First-principles data

crystal & space group & case & method & result \\
\hline
clinopyroxene MgGeO3 & - & gap: HSE06, wavelength: 1550, height: 310 & r2SCAN+U with the gap of HSE06, with independent particles & highest principal refractive index n_max (1550 nm) 1.76 \\
Cd2 O1 Te1 & I-42d & - & HSE06 with spin-orbit coupling where it matters, at 300 K & hole density-of-states effective mass (HSE06) 2.92 mₑ \\